Computed values

With r²SCAN+U, we obtain for CuTi₂O₅ [No. 15] a net magnetic moment μ of 0.0 μ_B/atom.

Calculations on Zr₂FeP₂ [No. 186] with r²SCAN+rVV10 yield a net magnetic moment μ of 0.0 μ_B/atom.

With r2SCAN, we obtain for HfZrO [No. 156] a net magnetic moment μ of 0.0 μ_B/atom.

With PBE, we obtain for Cs₂SnSe₃ [No. 12] a net magnetic moment μ of 0.0 μ_B/atom.

Calculations on LiBC4N4 [P-43m] with HSE06 yield a net magnetic moment μ of 0.0 μ_B/atom.

Calculations on LiTaWO₆ [No. 149] with r2SCAN yield a net magnetic moment μ of 0.0 μ_B/atom.

With r2SCAN, we obtain for KBO2 [R-3c] a net magnetic moment μ of 0.0 μ_B/atom.

Calculations on LuPaRh2 [Fm-3m] with r2SCAN yield a net magnetic moment μ of 0.0 μ_B/atom.

Calculations on Na3Sb [Cmcm] with PBE yield a net magnetic moment μ of 0.0 μ_B/atom.

With HSE06, we obtain for T-yttrium tantalate a net magnetic moment μ of 0.0 μ_B/atom.

Calculations on Li3NbO4 [Pmn21] with HSE06 yield a net magnetic moment μ of 0.0 μ_B/atom.

Calculations on Cd₃Ga₁₂V₂O₂₄ [No. 1] with r²SCAN+U (remark: the magnetic order is undecided) yield a net magnetic moment μ of 0.0 μ_B/atom.

Calculations on Rb₂SiAs₂ [No. 72] with HSEsol yield a net magnetic moment μ of 0.0 μ_B/atom.

With PBEsol, we obtain for Li2Th3Sb2O4 [I4/mmm] a net magnetic moment μ of 0.0 μ_B/atom.

Calculations on KPt₃AlO₈ [No. 166] with r2SCAN yield a net magnetic moment μ of 0.0 μ_B/atom.

With r²SCAN+U, we obtain for MnAs₂O₆ [No. 162] a net magnetic moment μ of 0.0 μ_B/atom.